r2SCAN meta-GGA predicts that Ga substituting for Al in Sc2Al (P63/mmc) (1 in 12) has a N(E) within ~0.4 eV of E_F of 1.026 states/eV per atom. PBE+D3(BJ) gives a neutral vacancy on the molybdenum sublattice in NbMoS₄ (P-6m2) (24-atom cell) a N(E) within ~0.4 eV of E_F of 0.713 states/eV per atom. r²SCAN+rVV10 predicts that RhCoNi₃ (Imm2) has a N(E) within ~0.4 eV of E_F of 0.952 states/eV per atom, a degree of spin polarisation around E_F of -61.48 % and a maximum atom-resolved spin moment of 2.010 Bohr magnetons. DFT (PBEsol) predicts that P substituting for C (next to 6 Mo) in NbMo3C2N2 (P3m1) (1 in 8) has a N(E) within ~0.4 eV of E_F of 0.303 states/eV per atom. DFT (PBE) predicts that a neutral vacancy on the copper sublattice in RuCuAl (Fmmm) (24-atom cell) has a N(E) within ~0.4 eV of E_F of 0.657 states/eV per atom. rev-vdW-DF2 predicts that Hf₈N₅ (P-4m2) has a N(E) within ~0.4 eV of E_F of 0.455 states/eV per atom. r2SCAN meta-GGA predicts that a neutral vacancy on the tantalum sublattice in TiTaNbC₃ (P3m1) (24-atom cell) has a N(E) within ~0.4 eV of E_F of 0.254 states/eV per atom. DFT-LDA predicts that a neutral interstitial carbon atom in ZrVN₂ (P-3m1) (under -4.5% of biaxial strain in the (0001) plane (on the ordered crystal's own axes), 36-atom cell) has a N(E) within ~0.4 eV of E_F of 0.483 states/eV per atom. AM05 gives Fe₂CoNi (P4/mmm) a N(E) within ~0.4 eV of E_F of 1.197 states/eV per atom, a degree of spin polarisation around E_F of -15.54 % and a maximum atom-resolved spin moment of 2.586 Bohr magnetons. DFT-LDA predicts that a neutral vacancy on the silicon sublattice (next to 2 Hf, 4 Si and 2 Ti) in HfTi₃Si₈ (Amm2) (36-atom cell) has a N(E) within ~0.4 eV of E_F of 0.303 states/eV per atom. LDA+U predicts that a 2D form of RuOCl₂ (under -1% of biaxial strain in its plane) has a N(E) within ~0.4 eV of E_F of 0.261 states/eV per atom. PBE+D3(BJ) predicts that a nitrogen-on-selenium substitution (site 1 of 2) in Pt₂SSe₂Te (Pm) (1 in 8) has a N(E) within ~0.4 eV of E_F of 0.300 states/eV per atom. rev-vdW-DF2 predicts that TaMoS₂Te₂ (P3m1) (remark: doubtful) has a N(E) within ~0.4 eV of E_F of 0.425 states/eV per atom. DFT (PBE) gives Ta3Nb3C4P2 (R32) a N(E) within ~0.4 eV of E_F of 0.505 states/eV per atom. r2SCAN meta-GGA predicts that Hf₂TiC₃ (P-3m1) has a N(E) within ~0.4 eV of E_F of 0.128 states/eV per atom. DFT (PBEsol) predicts that a phosphorus-on-carbon substitution in TiNbC₂ (R-3m) (1 in 14) has a N(E) within ~0.4 eV of E_F of 0.332 states/eV per atom. DFT (PBEsol) predicts that RuCoNiAl (F-43m) has a N(E) within ~0.4 eV of E_F of 1.210 states/eV per atom, a degree of spin polarisation around E_F of -13.54 % and a maximum atom-resolved spin moment of 0.970 Bohr magnetons. MS2 predicts that TaNbRu₆ (P4/mmm) has a N(E) within ~0.4 eV of E_F of 1.034 states/eV per atom. LAK gives a neutral sulfur-on-molybdenum antisite defect in NbMoS₂Se₂ (P3m1) (24-atom cell) (remark: doubtful) a N(E) within ~0.4 eV of E_F of 0.528 states/eV per atom. DFT-LDA gives HfTaCN (R3m) a N(E) within ~0.4 eV of E_F of 0.287 states/eV per atom. DFT (PBE) gives an indium-on-silicon substitution (site 1 of 5) in Co₂Ni₂Si₇Ge (Fmm2) (1 in 14) a N(E) within ~0.4 eV of E_F of 0.269 states/eV per atom. DFT (PBE) predicts that an oxygen-on-nitrogen substitution (site 4 of 4) in Ta₃Nb₃C₂N₄ (Pm) (8.33% O) has a N(E) within ~0.4 eV of E_F of 0.207 states/eV per atom. DFT (PBEsol) predicts that a neutral vacancy on the titanium sublattice in TiMoN₂ (Pmm2) (32-atom cell) has a N(E) within ~0.4 eV of E_F of 0.269 states/eV per atom. r2SCAN meta-GGA predicts that InGaP₂ (R-3m) has a N(E) within ~0.4 eV of E_F of 0.430 states/eV per atom.